A surface Ni atom (bonded to 5 Si, and to F of the adsorbate; 0.3 Å above the adsorbate-free surface's top heavy atom) beside intact adsorbed TaF5 on clean NiSi(010) surface (indexed in Pnma with b as the shortest axis) (surface concentration Γ = 0.89 nm⁻²) was studied in RPBE ΔSCF on r2SCAN+rVV10 geometries (remark: its lab check passed, but had no case like this; the thin slab distorts; the surface is metastable, as it has a lower form; partly dissociated, with a bond stretched by over 18%; at best metastable, as a reacted form is lower), where its Ni 2p3/2 CLS relative to the substrate component equals -0.99 eV.